At the r2SCAN level, Sr2Zn3GaSn4 (space group P-4m2) shows a nearest neighbours (Zn–Sn) of 2.61 Å, a nearest neighbours (Ga–Sn) of 2.77 Å and a nearest neighbours (Sr–Sn) of 3.58 Å.
According to r2SCAN, tetragonal Co₅V₄As₅ (space group I4̄, tetragonal) has a nearest neighbours (V–Co) of 2.28 Å and a nearest neighbours (Co–As) of 2.31 Å.
At the r2SCAN+rVV10 level, monoclinic Au₄Ba₃P₂ (space group C2/m, monoclinic) shows a nearest neighbours (Au–P) of 2.51 Å, a nearest neighbours (Ba–Au) of 3.35 Å and a nearest neighbours (Ba–P) of 3.36 Å.
According to r2SCAN, orthorhombic rubidium (space group Fddd, orthorhombic) has a nearest neighbours (Rb–Rb) of 4.62 Å.
At the r2SCAN level, tetragonal ZnFr₂F₄ (space group I4/mmm, tetragonal) shows a nearest neighbours (Zn–F) of 1.95 Å and a nearest neighbours (Fr–F) of 3.07 Å.
According to r2SCAN, BaCu3 (space group R-3m) has a nearest neighbours (Cu–Cu) of 2.47 Å and a nearest neighbours (Ba–Cu) of 3.08 Å.
At the r2SCAN level, monoclinic Ni₃S (space group C2, monoclinic) shows a nearest neighbours (Ni–S) of 2.15 Å.
At the r2SCAN level, orthorhombic Ir₃Fe (space group Imm2, orthorhombic) shows a nearest neighbours (Fe–Ir) of 2.64 Å and a nearest neighbours (Ir–Ir) of 2.66 Å.
At the r2SCAN level, hexagonal scandium arsenide (space group P6₃/mmc, hexagonal) shows a nearest neighbours (Sc–As) of 2.77 Å.
According to r2SCAN+rVV10, orthorhombic CH₅N₅O (space group Fdd2, orthorhombic) has a nearest neighbours (H–N) of 1.03 Å, a nearest neighbours (C–O) of 1.26 Å and a nearest neighbours (N–N) of 1.29 Å.
At the r2SCAN level, rhombohedral Zn₂Au₄MgLa (space group R3̄m, rhombohedral) shows a nearest neighbours (Au–Zn) of 2.71 Å, a nearest neighbours (Mg–Au) of 2.71 Å and a nearest neighbours (La–Au) of 3.14 Å.
At the r2SCAN level, orthorhombic PdSr₃ (space group Pnma, orthorhombic) shows a nearest neighbours (Sr–Pd) of 3.07 Å.
According to r2SCAN+rVV10, triclinic NbNa₂KBr₈ (space group P1̄, triclinic) has a nearest neighbours (Nb–Br) of 2.51 Å, a nearest neighbours (Na–Br) of 2.80 Å and a nearest neighbours (K–Br) of 3.15 Å.
At the r2SCAN+rVV10 level, tetragonal GdTl₉Te₆ (space group I4/m, tetragonal) shows a nearest neighbours (Gd–Te) of 3.11 Å and a nearest neighbours (Tl–Te) of 3.20 Å.
According to r2SCAN, orthorhombic InPd₅Mg₆ (space group Immm, orthorhombic) has a nearest neighbours (Mg–Pd) of 2.69 Å and a nearest neighbours (Mg–In) of 2.88 Å.
According to r2SCAN+rVV10, LiCe2I6 (space group P-1) has a nearest neighbours (Li–I) of 3.01 Å and a nearest neighbours (Ce–I) of 3.07 Å.
At the r2SCAN level, orthorhombic Ga₅Ir₆Sc (space group Immm, orthorhombic) shows a nearest neighbours (Ir–Ga) of 2.60 Å and a nearest neighbours (Sc–Ir) of 2.70 Å.
At the r2SCAN level, cubic InTiAg₂ (space group Fm3̄m, cubic) shows a nearest neighbours (Ag–In) of 2.87 Å and a nearest neighbours (Ag–Ti) of 2.87 Å.
At the r2SCAN level, orthorhombic AlZn₂Pt₂NiZr₃ (space group Amm2, orthorhombic) shows a nearest neighbours (Ni–Al) of 2.42 Å, a nearest neighbours (Ni–Zn) of 2.51 Å, a nearest neighbours (Pt–Al) of 2.69 Å, a nearest neighbours (Zr–Ni) of 2.77 Å and a nearest neighbours (Zr–Pt) of 2.78 Å.
At the r2SCAN level, ThSc3Ru4 (space group R-3m) shows a nearest neighbours (Sc–Ru) of 2.68 Å and a nearest neighbours (Th–Ru) of 2.84 Å.
At the r2SCAN level, hexagonal MnScB₄ (space group P6/mmm, hexagonal) shows a nearest neighbours (B–B) of 1.77 Å, a nearest neighbours (Mn–B) of 2.32 Å and a nearest neighbours (Sc–B) of 2.49 Å.
At the r2SCAN level, hexagonal SnNiNb (space group P6₃/mmc, hexagonal) shows a nearest neighbours (Ni–Sn) of 2.54 Å and a nearest neighbours (Nb–Nb) of 2.91 Å.
According to r2SCAN, tetragonal InNi₁₂Mn₃ (space group P4/mmm, tetragonal) has a nearest neighbours (Ni–Ni) of 2.49 Å, a nearest neighbours (Mn–Ni) of 2.50 Å and a nearest neighbours (Ni–In) of 2.54 Å.
At the r2SCAN level, monoclinic RuBaGe₂ (space group P2₁/m, monoclinic) shows a nearest neighbours (Ru–Ge) of 2.47 Å and a nearest neighbours (Ba–Ge) of 3.27 Å.